Calculated properties

At the r²SCAN with HSE06 band edges level, a C atom occupying a Ta lattice site in B-tantala in C2/c (remark: the host's gap is unsure; the carriers probably lie mostly on the host's atoms; this method missed its lab check) shows a transition level above valence band (+3/+2) of 1.16 eV and a transition level below conduction band (+3/+2) of 3.58 eV.
At the CCSD(T)//ωB97X-D3(BJ) level, the gas-phase dissociation NiPr → iPr + N (parent molecule: isopropylnitrene) (remark: not checked against measurements) shows a bond dissociation energy at 0 K of 2.98 eV.
At the HSE06-D3(BJ)//r²SCAN+rVV10 level, the reaction SiH2* → SiH* + H* (decomposition of an adsorbed fragment; the group's H moves to a surface Si atom that is bonded to its site) bridging neighbouring atoms of two dimers in one row (Si and Si) on otherwise clean Si(001)-2×1 with in-plane strain ε∥ = −3.0% (slab model with a 2.22 nm² lateral cell) (remark: not checked against measurements; a state with two lone dangling bonds may have a lower, spin-polarized form; its electronic state is in doubt) shows a reaction energy of 0.11 eV.
At the HSE06-D3//r²SCAN+rVV10 level, BCl3 on rutile-phase SnO2(110) bearing 4.7 singly coordinated OH and 4.7 bridging OH per nm² (non-dissociative adsorption, θ = 0.78 nm⁻²) (remark: not checked against measurements; depends on the slab's thickness) shows an adsorption energy (negative if bound) of -1.45 eV.
At the PBEsol on HSE06 geometries level, the complex formed by an Al atom occupying a Si lattice site and an O-site vacancy in sinoite (disilicon dinitride oxide) (charge 0, spin 1/2, about C1 symmetry, nucleus: Si with 1 O at 1.62 Å and 3 N at 1.72 to 1.74 Å, 3.02 Å from the atom with the most spin) (remark: this charge is never the stable one; the isotropic part lacks core polarization) shows an isotropic ²⁹Si hyperfine coupling a of -12.3 MHz and an axial ²⁹Si hyperfine coupling b (A∥ = a + 2b) of -1.30 MHz.
According to ωB97M-V//ωB97X-D3(BJ), gaseous Ir(CO)(NO) (name: carbonyl(nitrosyl)iridium) (remark: not checked against measurements; spin-contaminated) has an anion vertical detachment energy of 1.90 eV.
At the HSE06 level, F on O's site next to interstitial H in HfZrO4 in Pc (polar orthorhombic phase, Hf and Zr in alternate (001) planes, charge -1, spin 1/2, on the O site with 1 Hf and 2 Zr at a mean 2.11 Å, about C1 symmetry, nucleus: Hf with 7 O at 2.04 to 2.25 Å, 3.45 Å from the atom with the most spin) (remark: hardly checked against measurements for such a metal; this charge is never the stable one; the isotropic part lacks core polarization) shows an isotropic ¹⁷⁷Hf hyperfine coupling a of 17.2 MHz and an axial ¹⁷⁷Hf hyperfine coupling b (A∥ = a + 2b) of -0.29 MHz.
At the ωB97M-V//ωB97X-D3(BJ) level, the gas-phase dissociative ionization e⁻ + ZnCl(OCH2CF3) → Zn(OCH2CF3)⁺ (rearranged) + Cl + 2 e⁻ (remark: not checked against measurements) shows a thermochemical threshold energy at 0 K of 12.76 eV.